PBEsol+DMFT gives NiAs-type vanadium(II) sulfide (at p = 2.5 GPa) a largest screened d-shell local moment in the paramagnetic phase of 0.443 Bohr magnetons, a largest instantaneous d-shell magnetic moment of 1.950 Bohr magnetons and a mass enhancement m*/m of 1.491. PBEsol+DMFT predicts that MnAu6Cd [C2/m] has a largest screened d-shell local moment in the paramagnetic phase of 3.868 Bohr magnetons and a largest instantaneous d-shell magnetic moment of 3.950 Bohr magnetons. PBEsol+DMFT predicts that Ba2Fe2O7 [Fd-3m] (in the unit cell of Ba2Ru2O7) has a largest screened d-shell local moment in the paramagnetic phase of 3.229 Bohr magnetons and a largest instantaneous d-shell magnetic moment of 3.464 Bohr magnetons. PBEsol+DMFT predicts that Co4Al3Si [P4/mmm] (at 5 GPa) has a largest screened d-shell local moment in the paramagnetic phase of 0.239 Bohr magnetons, a largest instantaneous d-shell magnetic moment of 1.315 Bohr magnetons and a mass enhancement m*/m of 1.471. PBEsol+DMFT predicts that SrRuTeO6 [P312] (-2.25% biaxial strain parallel to (0001)) has a largest screened d-shell local moment in the paramagnetic phase of 1.711 Bohr magnetons and a largest instantaneous d-shell magnetic moment of 2.062 Bohr magnetons. PBEsol+DMFT gives vanadium(IV) oxide(R) a largest screened d-shell local moment in the paramagnetic phase of 0.659 Bohr magnetons, a largest instantaneous d-shell magnetic moment of 1.573 Bohr magnetons and a mass enhancement m*/m of 2.038. PBEsol+DMFT gives Zr4RhCo3 [P4/mmm] a largest screened d-shell local moment in the paramagnetic phase of 0.501 Bohr magnetons, a largest instantaneous d-shell magnetic moment of 1.499 Bohr magnetons and a mass enhancement m*/m of 1.518. PBEsol+DMFT gives HfMn2Ni9 [I4/mmm] (I4/mmm chemical order, 67% hetero-pairs) a largest screened d-shell local moment in the paramagnetic phase of 3.511 Bohr magnetons and a largest instantaneous d-shell magnetic moment of 3.678 Bohr magnetons. PBEsol+DMFT gives Cs3RhO4 [I4/mmm] a largest screened d-shell local moment in the paramagnetic phase of 0.600 Bohr magnetons, a largest instantaneous d-shell magnetic moment of 1.491 Bohr magnetons and a mass enhancement m*/m of 1.365. PBEsol+DMFT predicts that Nb2Ga3 [P-1] has a largest screened d-shell local moment in the paramagnetic phase of 0.089 Bohr magnetons, a largest instantaneous d-shell magnetic moment of 1.726 Bohr magnetons and a mass enhancement m*/m of 1.082. PBEsol+DMFT gives Fe5Sn [Cmmm] a largest screened d-shell local moment in the paramagnetic phase of 2.320 Bohr magnetons and a largest instantaneous d-shell magnetic moment of 2.616 Bohr magnetons. PBEsol+DMFT predicts that Ru6CoIr [Pm-3] has a largest screened d-shell local moment in the paramagnetic phase of 0.649 Bohr magnetons, a largest instantaneous d-shell magnetic moment of 1.630 Bohr magnetons and a mass enhancement m*/m of 1.468.